DFT results

## antipolar Pbca HfO2 (100) slab in vacuum (6 cation layers), indexed on a 10.0 × 5.2 × 5.0 Å cell, with 2 HCl taken up on each face per 26 Å² cell
one-shot HSE06 on r2SCAN+rVV10 orbitals and geometries results
remark: not checked against measurements; sensitive to the arrangement of H
change in ionisation energy from the bare film (from the bulk band edge, mean of both faces): 0.90 eV